Computed values

Task: estimate the r²SCAN+rVV10 result for Ge4O2SeTe (Pm).
Answer: mean interatomic distance between oxygen and its 3 nearest neighbouring atoms 2.035 angstrom